Measurements on Si (Fd-3m) find a vacancy formation energy of 3.85 eV (neutral vacancy). GFN1-xTB (tight binding) predicts that a neutral vacancy in hexagonal diamond Si (vs. pure elements, 36 atoms/cell) has an energy of formation of 2.71 eV.